Calculations on Rh on Mg's site in MgO (space group Fm-3m) (charge +1, atom: O with 1 Rh at 2.08 Å and 5 Mg at 2.12 to 2.15 Å, 2.1 Å from the defect) with r2SCAN ΔSCF (remark: such values missed their lab check) yield a core-level O 1s binding-energy shift (relative to the perfect crystal) of 0.80 eV, an initial-state part of the O 1s shift (relative to the perfect crystal) of 1.27 eV and a final-state (screening) part of the O 1s shift (relative to the perfect crystal) of -0.47 eV.
With r2SCAN+rVV10 on rescaled rev-vdW-DF2 geometries, we obtain for inward diffusion of O at the Sc-terminated ScSi(010) surface (axes c < a < b, the most weakly bound atom of an adsorbed layer of 5.2 O atoms/nm² (3 per cell), with the others left on the surface, from its most stable site on the surface to that up to 2.15 Å deep) (remark: not checked against measurements) an overall barrier (without zero-point energy) of 0.99 eV.
Calculations on the reaction H2* → 2 H* on Al-terminated θ-CuAl2(001) precovered with 21.9 H per nm² (1.46 nm² cell) with rev-vdW-DF2 (remark: this method missed its lab check on clean surfaces' barriers; the surface itself rearranges; the layer rearranges into a higher form than its reference, and a lower one may exist) yield a reverse activation barrier from the separately adsorbed products of 0.76 eV, an energy of the transition state relative to the gas-phase reactant of 1.34 eV and an energy of the transition state less that on the clean surface, both relative to the gas of 0.76 eV.
With LC-ωPBE-D3(BJ)/SMD//B3LYP-D4, we obtain for Si–O bond cleavage in the low-k organosilicate cluster model Si(CH3)2(OH)–OSi(OH)3 by HF with H3PO4 in aqueous solution (associative mechanism, 3 additional explicit waters, preformed etchant complex at 1 mol/L) (remark: this method missed its lab check; the change with temperature is unreliable) a log10 of the Eyring rate per bond in s⁻¹ (80 °C, 1 mol/L of preassociated etchant) of -1.0 and a log10 of the Eyring rate per bond in s⁻¹ (160 °C, 1 mol/L of preassociated etchant) of -0.5.
With GGA-PBEsol, we obtain for perovskite SrZrO3:Cd (1 Cd_Sr per 8 f.u.) (at zero stress, Pm phase, pseudocubic a ≤ b ≤ c, monodomain, 0 K, strain held fixed) (remark: the same calculation in r2SCAN+rVV10 missed its lab check; the cell is polar, so this may be a frozen ferroelectric's response) a mean static permittivity of 38.0, a static permittivity along a of 39.3, a static permittivity along b of 36.3 and a static permittivity along c of 38.2.
Calculations on an O atom (bonded to H and C, and to Al of the surface; donating 2 H bonds to O) of intact adsorbed acetylacetone (enol) on clean (1-102)-oriented α-Al2O3 surface (adsorbate coverage of 0.82 per nm²) with r2SCAN+rVV10 (remark: at best metastable, as a reacted form is lower) yield a bond length O-H of 1.00 Å, a bond length O-C of 1.36 Å, a bond length O-Al (to the surface) of 2.08 Å, a shortest hydrogen-bond length from H to its acceptor (donated to O) of 1.68 Å and a height above the adsorbate-free surface's top heavy atom of 1.6 Å.
Calculations on the aqueous cleavage of the Si-Si bond of SiH(OSiH3)2-SiH3 (a cluster model of silicon's native oxide) by water (helped by NH3) (3 extra explicit H2O, [etchant] = 1 M, associative pathway) with PBE0-D3(BJ)/SMD//B3LYP-D4 (remark: this method missed its lab check) yield a Gibbs energy barrier at 25 °C (largest rise from the reactants or any minimum reached first) of 50.4 kJ/mol and a log10 of the Eyring rate per bond in s⁻¹ (25 °C, 1 mol/L of etchant) of 4.0.
With LAK on r2SCAN geometries, we obtain for an O atom (bonded to 2 In and 2 Zn; 3.30 Å from the defect) at an O vacancy holding one H (charge -1; as H on metal; the missing O was bonded to 1 In and 3 Zn; nearest metals In at 1.6 Å, Zn at 2.0 Å, Zn at 2.0 Å, Zn at 2.2 Å and Zn at 3.1 Å) in amorphous In-Ga-Zn oxide (In:Ga:Zn = 2:1:3) (remark: such values missed their lab check; a learned potential made the glass; it may ionize in a larger cell; metals trap two of the electrons, and in HSE06 such forms are almost never as stable as charge +1; the sign means little, as η is near 1) a quadrupole coupling C_Q of ¹⁷O of -2.29 MHz.
With rev-vdW-DF2//r2SCAN+rVV10, we obtain for the reaction O(surface) + H2S(g) → S(surface) + H2O(g) on initially bare α-quartz SiO2(0001), closed by siloxane bridges, after replacing 7.0 O per nm² by S (1.44 nm^2 surface supercell) (remark: not checked against measurements) a mean reaction energy (from zero up to this coverage) of 1.15 eV and a mean reaction energy (from 4.9 per nm² up to this coverage) of 1.13 eV.
With r2SCAN on rescaled PBEsol geometries, we obtain for a free-standing (111) slab, 3 nm thick, of nickel (Ni) (space group No. 225) (thickness of 15 atomic planes) a largest atomic magnetic moment of 0.79 μB, a lowest atomic magnetic moment (negative if opposed to the largest) of 0.72 μB and a net sum of the atomic magnetic moments (per 15-atom cell) of 11.15 μB.
With PBEsol (partly with r2SCAN force constants) + T-matrix and Boltzmann transport, we obtain for Co on C's site in 3C-SiC (space group F-43m) (charge +2, 1 unpaired electron, Co relaxed off the site, like an interstitial beside a vacancy, no free-carrier scattering, 1e20 defects/cm³) (remark: the same calculation in r2SCAN missed its lab check on dopants that give free carriers; the defect's scattering is probably a little low; leaves out scattering by the defect's spin or reorientation; may not be converged in the phonon mesh; from a small supercell, whose images affect the defect strongly; the force constants are rough; sensitive to a small gap between the defect's levels) a lattice thermal conductivity at 200 K of 206 W/(m K), a lattice thermal conductivity at 400 K of 122 W/(m K) and a lattice thermal conductivity at 600 K of 90.1 W/(m K).
Calculations on the nitrogen–nitrogen complex (N_{O}–N_{O}) in A-type lanthanum(III) oxide (charge +4, at a 4-fold site of O, Ci but nearly C2h symmetry, atom: the other of the defect's two N, with 1 N and 4 La as neighbours) with r²SCAN yield an on-site force constant (stiffest axis, with all other atoms held) of 130.8 eV/Å², an on-site force constant (middle axis, with all other atoms held) of 6.71 eV/Å² and an on-site force constant (softest axis, with all other atoms held) of 1.05 eV/Å².
Calculations on interstitial C near the interface of SiO2 on 4H-SiC(1-100) (1.0 Å into the amorphous SiO2 from interface 2, bonded to 1 C + 3 Si at charge +2, bonded to 1 C + 2 Si at charge -2, Fermi level at the VBM of 4H-SiC, against graphite) with HSE (remark: one site in one model; not checked against measurements) yield a formation energy (charge +1) of 1.15 eV and a formation energy (charge -1) of 5.13 eV.
Calculations on an O atom (in C3H7O; bonded to C, and to 2 Zn of the surface) of the adsorbed product of the step Ti(OiPr)4 → Ti(OiPr)3* + OiPr* on pristine wurtzite ZnO(10-10) (adsorbate coverage of 0.75 per nm²) with r2SCAN ΔSCF on r2SCAN+rVV10 geometries (remark: its lab check passed, but had no case like this; the product may have lower forms) yield a core-level O 1s binding energy (from the vacuum level of the adsorbate-free surface, calibrated to one measured line) of 535.70 eV, a core-level O 1s binding-energy shift (relative to the substrate's own line) of 0.23 eV, an initial-state part of the O 1s shift (relative to the substrate's own line) of -0.39 eV and a final-state (screening) part of the O 1s shift (relative to the substrate's own line) of 0.62 eV.
With r2SCAN+rVV10//rev-vdW-DF2, we obtain for the reaction Co(acac)2(g) + Si2H6(g) → Co(s) + 2 SiH3OC(CH3)(CHC(CH3)(O))(g) (acac: acetylacetonate) (remark: this method missed its lab check, putting depositions too far uphill) an electronic reaction energy of -0.83 eV, a reaction free energy with each gas at 1 bar (200 °C) of -0.88 eV, a reaction free energy with each gas at 1 bar (300 °C) of -0.90 eV and a reaction free energy with each gas at 1 bar (400 °C) of -0.92 eV.
With PBE0-D3(BJ) on r2SCAN+rVV10 geometries, we obtain for the reaction Ta-N + H2 → Ta-H + H-N of one molecule with one Ta-N bond in Ta3N5 (amorphous) (one typical site with d(Ta–N) = 2.15 Å, CN(attacked Ta) = 6 N, CN(leaving N) = 4 Ta, ∠Ta–N–Ta = 77°, 103° and 163° to this bond) (remark: a learned potential made the glass; the attacked bond doesn't fully break) a computed gap of the cell at Γ (at the transition state) of 3.04 eV and a computed gap of the cell at Γ (in the product) of 2.94 eV.
With HSE06 ΔSCF on r2SCAN+rVV10 geometries, we obtain for a surface Zr atom (bonded to 6 O; 1.3 Å below the adsorbate-free surface's top heavy atom) beside intact adsorbed GaMe3 on hydroxylated m-ZrO2(-111) slab with 4.5 bridge-bonded OH per nm² of surface (adsorbate coverage of 0.75 per nm²) (remark: its lab check passed, but had no case like this; a bond of the surface opens; less sure, as electrons probably drifted into a level that the hole pulls down; less sure for a transition metal in a compound) a core-level Zr 3d5/2 binding-energy shift (relative to the substrate's own line) of 0.41 eV.
With r2SCAN+rVV10 with HSE06 band edges, we obtain for tungsten in an interstitial position in antimonselite (antimony(III) selenide) (dopant-favourable growth limit, μ_W − μ_W(elemental) = -0.88 eV) (remark: a lower state may be missing; not checked against measurements) a formation energy with Fermi level at valence band top (charge -2) of 5.39 eV, a formation energy with Fermi level at valence band top (charge -3) of 6.52 eV, a formation energy with Fermi level at valence band top (charge -4) of 7.71 eV and a formation energy with Fermi level in mid gap of 2.72 eV.
Calculations on B on Si's site next to Ti on Hf's site in HfSiO4 (space group I41/amd) (in its lowest form at each charge) with HSE (remark: the pair may not be bound; the supercell may bias an open shell's anisotropy; not checked against measurements) yield a change in formation energy at a hydrostatic volume change of -1.5% (charge -2, Fermi level at the valence band top) of -137 meV, a change in formation energy at a hydrostatic volume change of +1.5% (charge -2, Fermi level at the valence band top) of 112 meV, a change in formation energy at -2% biaxial strain in the (001) plane (charge -2, Fermi level at the valence band top) of -232 meV, a change in formation energy at +2% biaxial strain in the (001) plane (charge -2, Fermi level at the valence band top) of 44 meV, a change in formation energy at -1% strain under uniaxial stress along [100] in the most favourable orientation (charge -2, Fermi level at the valence band top) of -52 meV and a change in formation energy at +1% strain under uniaxial stress along [100] in the most favourable orientation (charge -2, Fermi level at the valence band top) of 16 meV.
Calculations on gaseous Si(iPr)Cl2 (name: dichloro(isopropyl)silicon) with binary-encounter-Bethe (BEB) theory on G0W0 levels//ωB97X-D3(BJ) (remark: not checked against measurements) yield a total electron-impact ionization cross section at 70 eV of 18.9 Å², a total electron-impact ionization cross section at 100 eV of 18.0 Å², a total electron-impact ionization cross section at 200 eV of 13.8 Å², a total electron-impact ionization cross section at 500 eV of 7.91 Å² and a total electron-impact ionization cross section at 1000 eV of 4.74 Å².
With r2SCAN with HSE06 band edges, we obtain for Te on Se's site in Zn4SeS3 (space group P-43m) (an ordered alloy, in the growth that favours it most, with chemical potentials relative to the elements of 0 eV for Te and -0.56 eV for Se) (remark: the defect may not keep this charge in a larger cell; not checked against measurements) a formation energy with Fermi level at valence band top (charge +1) of 0.81 eV.
With r²SCAN, we obtain for the sulfur–carbon complex (S_{Si}–C_{i}) in elemental silicon (Si) (Cs-symmetric defect, net charge +1) a bond length C-S (at the defect, 64-site cell, one k-point) of 1.738 Å and a net spin moment of 1 μB.
Calculations on the reaction Ga-N-H* + BCl3 → Ga-N-BCl2* + HCl (next cycle's ligand exchange; following N-H* + GaMe3 → N-GaMe2* + CH4 and then N-GaMe2* + NH3 → N-GaMe(NH2)* + CH4 and then N-GaMe(NH2)* + NH3 → N-Ga(NH2)2* + CH4; the grafted Ga is bonded to one N and one NH2 of the surface) on β-Si3N4(0001) surface with 6.0 NH2/nm² and 6.0 NH/nm² (slab area 1.50 nm² per cell) with transition-state theory on RPBE//r2SCAN+rVV10 (remark: r2SCAN+rVV10 missed its lab check on barriers) yield a log10 of the rate constant of crossing the barrier in s⁻¹ (from the adsorbed state, 100 °C) of 1.3, a log10 of the rate constant of crossing the barrier in s⁻¹ (from the adsorbed state, 200 °C) of 3.8, a log10 of the rate constant of crossing the barrier in s⁻¹ (from the adsorbed state, 300 °C) of 5.5 and a log10 of the rate constant of crossing the barrier in s⁻¹ (from the adsorbed state, 400 °C) of 6.6.
With HSE06 on r2SCAN geometries, we obtain for an O atom (bonded to 3 Ga; 2.84 Å from the defect) at an O vacancy (charge +2; the missing O was bonded to 3 Ga; nearest metals Ga at 2.2 Å, Ga at 2.5 Å, Ga at 2.5 Å, Ga at 3.0 Å and Ga at 3.6 Å) in amorphous Ga2O3 (remark: such values missed their lab check; a learned potential made the glass) a quadrupole coupling C_Q of ¹⁷O of 6.77 MHz.
With BEEF-vdW on rev-vdW-DF2 geometries, we obtain for an ordered monolayer of the thiol C11H22S (R-SH → RS* + ½ H2, R = undec-10-enyl) on pristine NiAl(110) (coverage 3.46 molecules nm⁻², 2 per surface cell) (remark: this kind of calculation missed its lab check; such changes were mostly too negative) a change in work function on coating of -0.69 eV.
With rev-vdW-DF2, we obtain for the reaction Ir(hfac)(CO)2* → Ir(hfac)(CO)* + CO* on Ir(111) precovered with 4.3 C2H5 per nm² (1.61 nm² cell, hfac: hexafluoroacetylacetonate) (remark: this method missed its lab check on clean surfaces' barriers; any barrier to entering the layer is left out) an energy of the transition state relative to the gas-phase reactant of -1.48 eV.
Calculations on a substrate-free GeO2 film (tetragonal rutile, P42/mnm) with (110) orientation and 4 layers of cations (2×1 supercell, 2 NH3 adsorbed on each surface per 36 Å² cell) with r2SCAN on r2SCAN+rVV10 geometries (remark: not checked against measurements; sensitive to the arrangement of H) yield a magnitude of the difference between its faces' vacuum levels of 0.00 eV.
Calculations on the step CH3N(CH2)CH2* → CH2NCH2* + CH3* on the (001) surface of η2-CuAl (b < c < a) with Al/Cu termination with rev-vdW-DF2 (remark: not checked against measurements) yield a reaction energy (each species adsorbed separately) of -0.29 eV.
Calculations on a surface Si atom (bonded to 3 Ge, and to C of the adsorbate; 0.4 Å below the adsorbate-free surface's top heavy atom) beside reacted GaEt3 (split into C4H10Ga (on Ge) and C2H5 (on Si)) on clean, dimerized Si0.5Ge0.5(100) with p(2x2) dimer buckling (adsorbate coverage of 0.82 per nm²) with r2SCAN+rVV10 (remark: one random arrangement of the alloy; other products may be lower) yield a shortest bond length Si-Ge of 2.40 Å, a longest bond length Si-Ge of 2.44 Å and a bond length Si-C (to the adsorbate) of 1.89 Å.
Calculations on TiO2:Er,H (rutile, 1 Er_Ti + 1 H_i in 16 f.u.) (most stable configuration found, cell and ions fully relaxed, P1 symmetry, ideal rutile axes (a ≤ b)) with GGA-PBEsol (remark: not checked against measurements; the rutile cell can't hold a distortion that may lower it; undoped rutile TiO2 comes out much too soft; includes local shifts around the defects) yield a mean polar displacement of Ti along a of 0.022 Å, a mean polar displacement of Ti along b of 0.017 Å and a mean polar displacement of Ti along c of 0.040 Å.
With ωB97M-V/C-PCM//B3LYP-D4, we obtain for the aqueous cleavage of the Si-O bond of Si(OH)F2-OH by H2PO4⁻ (3 further explicit waters, etchant at 1 mol/L, associative path) (remark: this method missed its lab check; the change with temperature is unreliable) a log10 of the Eyring rate per bond in s⁻¹ (80 °C, 1 mol/L of etchant) of 6.2 and a log10 of the Eyring rate per bond in s⁻¹ (160 °C, 1 mol/L of etchant) of 7.1.
Calculations on magnesium in an interstitial position in aluminium arsenide (AlAs) (at the global minimum of its migration energy profile) with r²SCAN (remark: not checked against measurements) yield a relaxation volume (charge +2, Fermi level at the valence band top) of 16.4 Å³ and a relaxation volume (charge +2, Fermi level at the conduction band bottom) of 10.1 Å³.